Simulation summary

| formula | symmetry | system | method | result |
|---|---|---|---|---|
| Co₈Pt₃ | C2/m | - | PBEsol+DMFT | largest screened d-shell local moment in the paramagnetic phase 1.109 μ_B; highest instantaneous on-site magnetic moment of the d electrons 1.740 μ_B; QP mass enhancement 2.776 |
| La2NiAgZn | P21/m | (010) surface, 9.0 Å film | PBEsol+DMFT | largest screened d-shell local moment in the paramagnetic phase 0.037 μ_B; highest instantaneous on-site magnetic moment of the d electrons 1.017 μ_B; QP mass enhancement 1.037 |
| Cr2Pd9Sb | P4/mmm | neutral Cr vacancy, 24-atom cell | PBEsol+DMFT | largest screened d-shell local moment in the paramagnetic phase 4.316 μ_B; highest instantaneous on-site magnetic moment of the d electrons 4.405 μ_B |
| Mg₄NiO₅ | C2/m | (1 0 0) slab, film 4.3 angstroms in thickness | PBEsol+DMFT | largest screened d-shell local moment in the paramagnetic phase 1.757 μ_B; highest instantaneous on-site magnetic moment of the d electrons 1.824 μ_B |
| Co₂NiGa₃ | P4/mmm | (1 1 0) slab, film 7.9 angstroms in thickness | PBEsol+DMFT | largest screened d-shell local moment in the paramagnetic phase 0.529 μ_B; highest instantaneous on-site magnetic moment of the d electrons 1.483 μ_B; QP mass enhancement 1.696 |
| MnIr5 | Cmmm | (010) surface, 17.0 Å film | PBEsol+DMFT | largest screened d-shell local moment in the paramagnetic phase 1.829 μ_B; highest instantaneous on-site magnetic moment of the d electrons 2.637 μ_B; QP mass enhancement 2.059 |
| MoZn₃ | Pm3̄m | - | PBEsol+DMFT | largest screened d-shell local moment in the paramagnetic phase 0.099 μ_B; highest instantaneous on-site magnetic moment of the d electrons 1.654 μ_B |
| RbTi₅Se₈ | C2/m | - | PBEsol+DMFT | largest screened d-shell local moment in the paramagnetic phase 0.328 μ_B; highest instantaneous on-site magnetic moment of the d electrons 1.568 μ_B |
| Co2Pt | I4/mmm | (110) surface, 7.4 Å film | PBEsol+DMFT | largest screened d-shell local moment in the paramagnetic phase 1.371 μ_B; highest instantaneous on-site magnetic moment of the d electrons 1.815 μ_B; QP mass enhancement 3.041 |
| BaNiGa₂ | R3̄m | - | PBEsol+DMFT | largest screened d-shell local moment in the paramagnetic phase 0.056 μ_B; highest instantaneous on-site magnetic moment of the d electrons 0.968 μ_B; QP mass enhancement 1.084 |
| KCr₅Se₈ | C2/m | - | PBEsol+DMFT | largest screened d-shell local moment in the paramagnetic phase 3.203 μ_B; highest instantaneous on-site magnetic moment of the d electrons 3.412 μ_B |
| MnCoP₆ | C2/m | neutral Mn vacancy, 32 atoms/cell | PBEsol+DMFT | largest screened d-shell local moment in the paramagnetic phase 2.331 μ_B; highest instantaneous on-site magnetic moment of the d electrons 2.746 μ_B |
| ordered Zr₀.₇₅Ti₀.₂₅Te₂ | C2/m | neutral Te vacancy (site 1 of 4), 24 atoms/cell | PBEsol+DMFT | largest screened d-shell local moment in the paramagnetic phase 0.732 μ_B; highest instantaneous on-site magnetic moment of the d electrons 1.678 μ_B |
| TiW₇ | P4/mmm | vanadium substituting for Ti, 1/4 substitution | PBEsol+DMFT | largest screened d-shell local moment in the paramagnetic phase 0.074 μ_B; highest instantaneous on-site magnetic moment of the d electrons 1.778 μ_B |
| Rb₃RhF₆ | P1̄ | - | PBEsol+DMFT | largest screened d-shell local moment in the paramagnetic phase 0.000 μ_B; highest instantaneous on-site magnetic moment of the d electrons 0.795 μ_B |
| LiCaGaN₂ | P2₁/c | Co substituting for Li, 25% Co substitution | PBEsol+DMFT | largest screened d-shell local moment in the paramagnetic phase 1.886 μ_B; highest instantaneous on-site magnetic moment of the d electrons 1.966 μ_B |